compound & symmetry & system & experiment & theory & remark & result \\
\hline
ZrScGa4 & P6/mmm & - & - & HSE12 & - & mean density of states in a window of roughly ±0.2 eV centred on EF 0.219 states/eV per atom \\
Ba1 Ca1 S4 Sr2 & Cmmm, #65 & -1% biaxial strain in the (001) plane & - & HSE06 & doubtful & electron band mass 0.42 m0 \\
Ga1 Mn1 Ni2 & I4/mmm, #139 & at 10 GPa & Ga1 Mn1 Ni2 (Fm-3m) at ambient pressure: density 8.13 g/cm³ (single crystal); Ga1 Mn1 Ni2 (non-modulated tetragonal martensite, I4/mmm) at ambient pressure: a = 3.852, c = 6.58 Å & PBEsol & - & a-axis lattice constant 3.669 Å; c-axis lattice parameter 6.572 Å; mass density 9.088 g/cc; nearest-neighbor distance averaged over all atoms 2.463 Å; shortest bond length from Mn to its first coordination sphere 2.463 Å; maximum distance from Mn to its first-shell neighbors 2.594 Å \\
Ca3Cu3As2Sb & P-62m & - & - & PBEsol & - & bulk modulus B 72 GPa \\
Ir3 Mo2 Zn1 & P4/mmm, #123 & - & - & LDA & - & mean density of states in a window of roughly ±0.2 eV centred on EF 0.548 states/eV per atom \\
Ba2 Bi2 F2 Ir1 Rh1 & P-4m2, #115 & - & - & PET-MAD-S 1.6 (machine-learned potential) & without LO-TO splitting & ω_max(Γ) 237 1/cm \\
Fe1 Ga5 Ta1 & P4/mmm, #123 & -2.25% biaxial strain in the (001) plane & - & rSCAN & - & elastic strain energy 11.02 meV atom⁻¹; average in-plane stress (σxx + σyy)/2 (tensile > 0) -5.416 GPa \\
Cr1 Li1 Se2 & R-3m, #166 & - & - & r²SCAN+SOC & - & largest single-site spin moment (m_max) 3.156 μ_B; largest absolute orbital contribution to an atom's magnetic moment 0.004 μ_B \\
Al3 As2 Sb1 & Immm, #71 & - & - & r2SCAN & - & a-axis lattice constant 3.720 Å; b 5.453 Å; c-axis lattice parameter 11.82 Å; mass density 4.885 g/cc; nearest-neighbor distance averaged over all atoms 2.600 Å \\
BaSi7P10 & P1 & - & - & PBE0 & - & computed bandgap 2.02 eV \\
Be1 Ge1 Te4 Tl2 & Fmm2, #42 & - & - & PBEsol & - & cell volume per atom 27.9 Å3/atom \\
In4 Pd1 & I4_1/a, #88 & - & - & PBEsol & - & cell volume per atom 22.6 Å3/atom \\